Calculated properties

formula; system; functional; remark; E_seg relative to a substitutional site in bulk Cu (negative if bound) [eV]
Ti at the Σ13 (320)[001] symmetric tilt grain boundary in fcc Cu; most compressed Cu substitutional site, solute coverage 1/0.69 nm⁻²; DFT (r2SCAN); this method missed its lab check; 0.29